DFT results

Within r2SCAN+rVV10, the W/o-Hf0.5Zr0.5O2/W stack in short circuit ((001)-oriented Pca2_1 film, (110)-oriented metal) (8 cation planes thick, ordered alloy, bcc W strained to fit the film, abrupt single-domain model, polarization counted from cubic fluorite, with Ti in place of the metal of the electrode's first plane at its top interface, at the top electrode) (remark: this method missed its lab check; a band edge is near the Fermi level in r2SCAN+rVV10, so carriers may spill into the film; electrons in the film probably pin an interface's barrier; includes any change in the interface's bonding) is found to have a change in the electron barrier on polarization switching (pointing away from the electrode minus toward it) of 0.89 eV.